We ran HSEsol on TaWV2S8 (space group Pmm2) (ε_biax = +2.4% in the (010) plane) and found that its total magnetic moment per atom is 0.24 μB per atom.